At the DFT-r2SCAN level, Sr2BN2Br (space group R-3m) (at 300 K) shows a median free path (heat carriers) of 20 nm, a median speed (heat carriers) of 2.0 km/s and a median lifetime (heat carriers) of 9.7 ps.
At the DFT-r2SCAN level, Cd2Os(CN)6 (space group P-31m, #162) (300 K) shows a median free path (heat carriers) of 35 nm, a median speed (heat carriers) of 2.0 km/s and a median lifetime (heat carriers) of 16 ps.
At the DFT-r2SCAN level, Gd3Sc5O12 (space group Ia-3d) (at 300 K) shows a median free path (heat carriers) of 38 nm, a median speed (heat carriers) of 3.0 km/s and a median lifetime (heat carriers) of 12 ps.
At the DFT-r2SCAN level, MgUB2O7 (space group Pbcm, #57) (300 K) shows a median free path (heat carriers) of 21 nm, a median speed (heat carriers) of 2.5 km/s and a median lifetime (heat carriers) of 7.9 ps.
According to r2SCAN+U, SmCu3Fe4O12 (space group Im-3) (at 600 K) has a median free path (heat carriers) of 29 nm, a median speed (heat carriers) of 3.7 km/s and a median lifetime (heat carriers) of 7.1 ps.
According to DFT-r2SCAN, Rb2LiLa(BO3)2 (space group P21/c, #14) (300 K) has a median free path (heat carriers) of 13 nm and a median lifetime (heat carriers) of 7.1 ps.
At the r2SCAN+rVV10 level, CuVO4 (space group Imma, #74) (600 K) shows a median free path (heat carriers) of 4.4 nm, a median speed (heat carriers) of 3.7 km/s and a median lifetime (heat carriers) of 1.0 ps.
At the DFT-r2SCAN level, Ag2Al2SnS6 (space group C2/m, #12) (300 K) shows a median free path (heat carriers) of 16 nm, a median speed (heat carriers) of 2.7 km/s and a median lifetime (heat carriers) of 5.3 ps.